Relaxed structures from a DFT study of a Si vacancy near the interface of SiO2 on Si(111)

They can include metastable forms and reference structures, such as a clean host or a free molecule. Learned potentials proposed many of the starting structures, and made any amorphous part.

A periodic cell (H12O170Si363, charge +2), relaxed in HSE06:
545
Lattice="11.5491 13.3358 0 -11.5491 13.3358 0 -0.2515 0.7446 30.4363" pbc="T T T"
Si -2.004 3.622 0.569
Si -3.961 13.552 0.645
Si -2.007 16.957 0.565
Si -0.104 0.284 0.704
Si 0.031 6.903 0.722
Si 3.755 6.931 0.716
Si -5.953 10.338 0.706
Si -1.963 10.26 0.672
Si 1.846 10.285 0.735
Si 5.598 10.335 0.696
Si 7.605 13.544 0.662
Si -0.115 13.627 0.701
Si 0.021 20.24 0.745
Si 3.753 20.271 0.747
Si -1.966 23.597 0.685
Si 1.847 23.618 0.744
Si 1.96 3.461 0.754
Si -7.769 13.739 0.796
Si 3.772 13.735 0.795
Si 1.954 16.796 0.754
Si -5.876 16.938 0.839
Si 5.674 16.941 0.838
Si -3.938 20.19 0.832
Si -3.924 6.859 0.859
Si -0.085 2.51 1.448
Si -3.961 9.178 1.361
Si 7.585 9.168 1.352
Si -9.696 12.528 1.449
Si 1.844 12.529 1.447
Si -3.903 15.805 1.408
Si 7.648 15.805 1.406
Si 1.899 5.728 1.484
Si -1.932 5.809 1.489
Si -0.058 9.139 1.493
Si -7.803 9.156 1.537
Si 3.748 9.151 1.517
Si -5.881 12.53 1.519
Si -2.02 12.481 1.46
Si 5.667 12.528 1.507
Si 9.541 12.478 1.477
Si -0.09 15.849 1.454
Si -1.947 19.143 1.484
Si 1.892 19.062 1.496
Si -0.061 22.477 1.504
Si -5.89 19.16 1.579
Si 5.665 19.162 1.587
Si -7.728 15.845 1.772
Si 3.819 15.846 1.765
Si -0.081 2.504 3.824
Si -1.965 5.814 3.844
Si -0.078 9.149 3.845
Si -3.939 9.179 3.768
Si 7.61 9.164 3.755
Si -9.705 12.51 3.82
Si -2.015 12.495 3.822
Si 1.838 12.51 3.818
Si 9.542 12.49 3.83
Si -3.91 15.817 3.797
Si -0.086 15.84 3.831
Si 7.641 15.817 3.793
Si -1.974 19.146 3.842
Si 1.871 5.786 3.851
Si -7.787 9.158 3.883
Si 3.768 9.156 3.864
Si -5.865 12.51 3.872
Si 5.682 12.506 3.859
Si 1.862 19.118 3.86
Si -5.87 19.168 3.913
Si 5.68 19.169 3.918
Si -0.08 22.484 3.853
Si -7.762 15.834 4.061
Si 3.785 15.834 4.053
Si -3.911 4.708 4.6
Si -0.06 4.707 4.649
Si 1.847 8.024 4.618
Si -5.841 8.071 4.638
Si -2.02 8.054 4.599
Si 5.707 8.067 4.635
Si -7.792 11.394 4.639
Si -3.933 11.389 4.625
Si -0.085 11.387 4.601
Si 3.753 11.391 4.628
Si 7.615 11.373 4.597
Si -2.002 14.715 4.621
Si 9.553 14.714 4.612
Si -3.916 18.043 4.605
Si -2.022 21.383 4.6
Si 1.838 21.356 4.631
Si -0.077 24.72 4.608
Si 3.777 4.733 4.735
Si -9.728 14.71 4.667
Si -5.808 14.714 4.689
Si 1.818 14.711 4.666
Si 5.739 14.711 4.674
Si -0.071 18.042 4.66
Si 3.773 18.068 4.732
Si -3.917 4.721 6.96
Si -0.071 4.719 6.998
Si 1.848 8.039 6.974
Si -5.845 8.069 6.992
Si -2.016 8.06 6.971
Si 5.703 8.065 6.994
Si -7.786 11.393 6.997
Si -3.927 11.404 6.998
Si -0.093 11.392 6.96
Si 3.758 11.391 6.987
Si 7.621 11.375 6.959
Si -9.725 14.71 7.022
Si -5.829 14.718 7.035
Si -2.009 14.724 6.988
Si 1.823 14.71 7.021
Si 5.72 14.71 7.016
Si 9.546 14.717 6.973
Si -3.92 18.056 6.968
Si -0.08 18.05 7.012
Si -2.017 21.385 6.974
Si 1.833 21.368 6.988
Si -0.084 24.722 6.964
Si 3.776 4.729 7.065
Si 3.771 18.064 7.058
Si 1.823 10.269 7.736
Si 1.833 23.599 7.744
Si -0.1 0.259 7.786
Si -2.003 3.607 7.751
Si 1.842 3.605 7.792
Si -3.931 6.942 7.772
Si -0.082 6.95 7.759
Si 3.78 6.956 7.794
Si -5.851 10.291 7.774
Si -2.005 10.283 7.771
Si 5.694 10.288 7.764
Si -7.778 13.615 7.792
Si -3.914 13.626 7.832
Si -0.103 13.599 7.791
Si 3.771 13.613 7.782
Si 7.636 13.588 7.769
Si -5.826 16.948 7.786
Si -2.013 16.945 7.776
Si 1.839 16.939 7.795
Si 5.719 16.944 7.763
Si -3.932 20.274 7.78
Si -0.098 20.272 7.792
Si 3.774 20.294 7.782
Si -2.003 23.61 7.757
Si -2.007 3.615 10.098
Si 1.839 3.611 10.137
Si -3.935 6.948 10.137
Si 3.777 6.948 10.145
Si -0.076 6.956 10.117
Si -5.848 10.289 10.128
Si -2.008 10.293 10.137
Si 1.808 10.267 10.086
Si 5.692 10.29 10.118
Si -0.109 13.602 10.15
Si 3.768 13.616 10.147
Si 7.624 13.591 10.118
Si 11.443 13.595 10.141
Si 1.841 16.944 10.142
Si 5.724 16.945 10.106
Si -5.823 16.958 10.138
Si -2.019 16.959 10.134
Si -3.939 20.283 10.15
Si 3.773 20.286 10.125
Si -2.001 23.619 10.12
Si 1.829 23.595 10.092
Si -7.782 13.617 10.158
Si -3.928 13.66 10.208
Si -0.099 20.272 10.165
Si -0.099 2.495 10.883
Si -1.995 5.841 10.883
Si 1.85 5.836 10.91
Si -7.786 9.177 10.875
Si -3.923 9.18 10.917
Si -0.1 9.165 10.943
Si 3.744 9.186 10.851
Si 7.624 9.186 10.901
Si -9.72 12.471 10.88
Si -5.847 12.505 10.933
Si 1.828 12.478 10.878
Si 5.699 12.502 10.928
Si -0.101 15.838 10.896
Si 7.64 15.813 10.884
Si -7.759 15.869 10.892
Si 3.795 15.864 10.888
Si -5.853 19.157 10.948
Si 1.852 19.169 10.913
Si 5.684 19.155 10.91
Si -0.088 22.499 10.925
Si -2.033 12.508 10.974
Si 9.522 12.491 10.956
Si -3.914 15.905 11.036
Si -2.035 19.16 10.959
Si -0.101 2.496 13.223
Si -1.985 5.844 13.228
Si 3.709 9.206 13.178
Si -9.728 12.454 13.224
Si 1.814 12.466 13.222
Si -0.087 15.84 13.241
Si 7.653 15.808 13.231
Si -7.759 15.896 13.239
Si 3.815 15.892 13.234
Si 3.764 22.508 13.212
Si 1.843 5.843 13.269
Si -3.918 9.181 13.277
Si -0.123 9.156 13.321
Si -5.847 12.497 13.289
Si -2.068 12.522 13.344
Si 5.694 12.505 13.291
Si 9.496 12.499 13.328
Si 5.677 19.144 13.268
Si -5.869 19.179 13.32
Si -2.057 19.174 13.336
Si 1.866 19.174 13.27
Si -3.926 22.529 13.256
Si -0.08 22.507 13.288
Si -3.914 15.995 13.457
Si -9.682 14.715 13.83
Si 1.884 14.724 13.836
Si -5.859 8.056 13.944
Si 5.637 8.111 13.88
Si 7.652 18.039 13.934
Si -0.073 4.711 14.018
Si 1.848 8.062 14.047
Si -7.789 11.377 14.024
Si 3.75 11.389 14.015
Si -5.843 14.761 13.988
Si 5.712 14.75 14.027
Si -0.079 18.061 14.003
Si 1.866 21.394 14.041
Si -2.048 8.024 14.13
Si -0.134 11.402 14.067
Si 9.561 14.731 14.115
Si -1.995 14.772 14.129
Si -2.012 21.398 14.065
Si -0.126 24.725 14.069
Si -3.967 11.371 14.189
Si 7.581 11.371 14.172
Si -7.803 18.091 14.156
Si 3.757 18.076 14.18
Si -3.982 18.272 14.44
Si -9.654 14.652 16.108
Si 1.954 14.66 16.115
Si 5.677 8.03 16.174
Si 7.691 17.993 16.246
Si -5.853 8.037 16.257
Si -5.833 14.636 16.305
Si 0.083 18.116 16.337
Si -0.046 4.721 16.362
Si 1.868 8.043 16.402
Si -7.813 11.324 16.367
Si -0.185 11.345 16.419
Si 3.743 11.32 16.358
Si 5.723 14.739 16.37
Si -2.066 21.21 16.418
Si 1.898 21.384 16.392
Si -0.202 24.652 16.426
Si -2.079 7.939 16.523
Si -1.95 14.664 16.506
Si 9.597 14.737 16.505
Si -4.004 11.311 16.609
Si 7.549 11.322 16.587
Si -7.871 18.125 16.6
Si 3.791 18.081 16.622
Si -4.101 19.921 16.706
Si -7.796 13.561 17.035
Si 3.822 13.557 17.038
Si 1.755 3.408 17.148
Si 1.769 10.279 17.104
Si -11.509 13.587 17.073
Si 0.125 13.591 17.08
Si 1.758 23.61 17.108
Si -1.941 3.667 17.247
Si -4.103 6.783 17.163
Si -0.044 6.927 17.177
Si -3.948 13.604 17.23
Si 7.615 13.63 17.184
Si 1.871 16.748 17.165
Si -6.102 16.751 17.218
Si 5.81 16.967 17.169
Si -0.023 20.298 17.182
Si 3.864 7.087 17.3
Si -5.992 10.143 17.282
Si -2.061 10.15 17.317
Si 5.584 10.136 17.255
Si 3.861 20.393 17.313
Si -2.105 23.426 17.294
Si -1.483 16.796 17.364
O -4.553 19.439 18.234
H -7.797 13.64 18.512
H 3.743 13.6 18.515
O -11.007 13.772 18.639
O -5.323 17.045 18.601
O 1.516 2.969 18.727
O -4.65 6.466 18.707
O 1.633 10.32 18.73
O 0.572 13.774 18.656
O 1.514 16.316 18.731
O 1.661 23.646 18.737
O 7.437 13.845 18.805
O -4.138 13.862 18.835
O 6.138 17.213 18.77
O -1.815 3.904 18.878
O 4.218 7.439 18.889
O -6.289 9.843 18.891
O 5.273 9.847 18.864
O -1.69 17.169 18.912
O 4.138 20.783 18.91
O -2.037 23.201 18.931
O -2.002 9.941 18.957
Si -4.918 18.408 19.446
Si 0.181 6.812 19.504
Si 0.234 20.171 19.508
Si -10.352 14.938 19.553
Si 1.219 14.95 19.568
Si 6.56 18.51 19.66
Si 4.568 8.738 19.842
H 1.303 19.2 19.829
H 1.237 5.835 19.852
Si -6.987 8.72 19.864
O -1.269 6.255 20.05
O 0.62 8.276 20.099
Si 1.622 9.557 20.146
O -3.553 11.668 20.092
O 8.032 11.66 20.066
O -1.204 19.564 20.05
O 0.639 21.629 20.12
Si -2.02 4.814 20.218
Si -3.516 13.269 20.197
Si 8.045 13.266 20.171
O -8.996 14.403 20.245
Si -1.956 18.143 20.226
Si 1.648 22.912 20.168
O 2.562 14.427 20.274
O -3.561 18.244 20.28
Si -2.635 10.37 20.383
O -2.009 13.803 20.355
O 9.539 13.814 20.371
Si -2.627 23.685 20.361
O -3.611 4.917 20.454
O 3.157 9.183 20.478
O -6.123 18.675 20.501
O 3.172 22.536 20.529
O 0.146 1.881 20.732
O 0.128 15.236 20.713
O 5.316 18.704 20.684
O -5.991 8.472 21.132
O 5.553 8.5 21.119
O -3.547 9.232 21.056
O -3.55 22.568 21.061
O 1.138 10.627 21.239
O 1.157 23.994 21.243
O -1.474 10.714 21.423
O 7.197 13.743 21.418
O -4.337 13.779 21.447
Si -0.896 14.216 21.445
O -1.445 24.01 21.382
O -1.424 4.135 21.531
Si 10.648 14.222 21.463
O -6.777 14.667 21.529
O 4.783 14.701 21.548
O -1.478 17.474 21.578
Si -8.374 14.754 21.69
Si 3.192 14.786 21.715
O -0.129 12.886 21.918
O -0.165 26.213 21.95
Si -0.1 11.276 22.027
Si -0.103 24.605 22.028
Si -4.816 9.134 22.06
Si 6.726 9.156 22.058
O -8.81 16.254 22.116
O 2.743 16.284 22.14
Si -6.29 18.815 22.138
Si 5.198 18.832 22.298
Si -5.535 14.161 22.419
Si 6.04 14.188 22.409
O 1.445 6.759 22.527
O 3.987 6.377 22.63
O -5.234 10.59 22.62
O 6.324 10.615 22.62
O -4.873 19.432 22.581
O 1.389 20.14 22.607
O -4.904 6.079 22.687
O -1.507 15.09 22.667
O 10.065 15.114 22.684
O -8.909 13.738 22.832
O 3.946 19.76 22.77
Si -1.089 3.35 22.887
H 0.664 7.15 22.918
O 2.653 13.764 22.851
Si -1.103 16.651 22.912
O -6.335 17.396 22.904
H 0.638 20.591 22.994
O 5.134 17.422 23.082
O 0.46 3.485 23.22
O 0.448 16.766 23.206
O -5.998 12.917 23.295
O 5.578 12.963 23.319
O -4.41 8.378 23.448
O -4.991 15.276 23.429
O 6.614 15.326 23.378
O -4.442 21.711 23.439
Si 2.019 3.37 23.503
Si 2.621 6.302 23.547
Si 2.006 16.711 23.525
O 0.011 10.835 23.556
Si 2.56 19.664 23.626
O 0 24.138 23.552
Si -5.515 11.52 23.907
Si 6.048 11.552 23.907
O 2.548 4.774 24.033
Si -4.505 6.871 24.022
Si -4.51 20.183 23.96
O -1.823 4.01 24.145
Si -5.564 16.614 24.092
O 2.456 18.128 24.079
Si 6.009 16.592 24.154
O -1.817 17.299 24.183
Si -9.282 14.007 24.396
Si 2.273 14.022 24.415
O -3.109 6.306 24.638
O -9.214 15.599 24.632
O -3.11 19.621 24.576
O -10.796 13.562 24.667
O 0.756 13.577 24.678
O 2.342 15.613 24.657
O -4.314 17.374 24.74
O -6.736 11.003 24.818
O 4.827 11.028 24.811
O 7.246 17.374 24.8
O 2.402 7.124 24.942
O 2.308 10.867 24.94
O -4.226 11.729 24.872
O 7.341 11.742 24.873
H -1.679 13.069 24.899
H 9.857 13.1 24.906
Si 0.732 10.559 24.965
O -5.728 19.892 25.006
O 2.373 20.467 25.025
Si 0.713 23.896 24.972
O 2.29 24.2 24.958
Si -2.888 4.745 25.079
Si -2.904 18.07 25.064
O 5.817 19.955 25.066
O 0.609 8.991 25.262
O -8.233 13.222 25.337
O -6.588 16.311 25.299
O 0.584 22.334 25.303
O 3.315 13.23 25.356
O 5.04 16.17 25.372
Si -8.005 11.639 25.591
Si 3.551 11.645 25.589
Si -0.426 13.036 25.649
Si -0.433 26.385 25.646
Si 1.503 7.901 26.05
O -0.001 24.864 26.047
O 0.026 11.521 26.052
Si 1.473 21.256 26.111
Si -4.004 11.959 26.465
Si 7.541 11.976 26.468
O -2.451 4.633 26.628
O -2.5 17.981 26.622
Si -5.788 19.597 26.609
Si 5.744 19.6 26.651
O -4.001 13.523 26.85
O 0.375 7.117 26.94
O -2.603 11.276 26.901
O 8.941 11.303 26.92
O 7.517 13.541 26.85
Si -6.467 16.614 26.886
Si 5.093 16.582 26.935
O -0.567 13.944 26.963
O 11.001 13.959 26.96
O -5.711 18.042 27.028
O 5.798 18.036 27.028
O 0.347 20.457 26.979
O 2.503 8.557 27.141
O -4.497 20.388 27.123
O 4.392 6.793 27.239
O -4.493 7.006 27.181
O -7.786 11.443 27.183
O 3.76 11.43 27.179
O 2.476 21.912 27.198
O -5.183 11.257 27.285
O 6.362 11.258 27.272
O 4.379 20.136 27.287
O -5.645 15.434 27.601
O -7.899 16.679 27.602
O 3.638 16.652 27.604
O 5.924 15.465 27.736
O -0.605 3.143 27.811
O -0.898 9.358 27.78
O 8.495 15.737 27.825
O -3.09 15.751 27.828
O -0.638 16.477 27.775
O -0.917 22.703 27.8
Si -2.118 3.697 27.907
Si -4.268 14.683 27.94
O -9.958 15.126 27.938
O 1.563 15.13 27.932
Si -2.145 17.04 27.897
Si 3.78 8.066 28.002
O -6.66 9.23 28.04
O 4.899 9.219 28.024
Si -6.534 10.834 28.017
Si 5.017 10.825 28.008
Si 7.306 14.684 27.973
Si -0.033 14.998 28.045
Si 3.767 21.415 28.036
Si -0.005 1.659 28.055
O -2.051 7.037 28.078
Si -0.613 7.772 28.057
Si -2.218 10.252 28.088
O -2.082 20.384 28.09
Si -0.643 21.118 28.086
Si -2.232 23.606 28.102
O -3.456 9.218 28.25
Si -3.547 7.61 28.302
Si -3.577 20.966 28.284
O -3.474 22.574 28.258
Si -8.838 15.991 28.711
Si 2.688 15.981 28.711
O -2.315 4.421 29.347
O -2.317 17.759 29.342
O -4.308 14.103 29.444
O -0.434 1.08 29.499
O 0.024 7.608 29.527
O 3.393 7.669 29.508
O -2.06 11.078 29.464
O -6.489 11.348 29.537
O 5.065 11.338 29.526
O 7.313 14.07 29.462
O -0.461 14.439 29.497
O -0.003 20.95 29.55
O 3.385 21.023 29.543
O -2.067 24.426 29.478
O 2.007 3.829 29.599
O -8.016 14.936 29.637
O 3.502 14.92 29.635
O 1.991 17.161 29.598
O -4.227 7.218 29.696
H 1.607 10.994 29.68
O -4.274 20.555 29.666
H 1.611 24.32 29.689
H -6.288 17.69 29.795
H 5.261 17.702 29.795
